| compound | space group | system | theory | theoretical electronic band gap [eV] |
|---|---|---|---|---|
| monoclinic Se1 Sn1 Te1 | C2/m | - | optB86b-vdW | 0.0 |
| rhombohedral S8 V1 Zr3 | R3̄m | 2D sheet, N = 2 layers | DFT (PBEsol) | 0.0 |
| monoclinic Li6 Nb1 O8 Ta1 | Pm | - | DD-PBE0 | 8.3 |
| Tl5Br4I | C2/m | (100) surface, 13.5 Å film | r2SCAN meta-GGA | 2.8 |
| tetragonal Cu1 Fe1 Hf2 | P4/mmm | (110) face, t_film = 4.4 Å | HSE12 | 0.0 |
| orthorhombic In4 Nb2 O16 P1 V1 | Imm2 | - | LDA+U | 2.6 |
| Ba1 In1 O5 Ta1 | - | film with its surfaces parallel to the (110) planes, approximately 11 Å thick, indexed in the unit cell of the ordered structure | WC | 2.6 |
| monoclinic Cl1 Cs5 F4 | C2/m | (110) face, t_film = 8.1 Å | DFT (PBEsol) | 4.3 |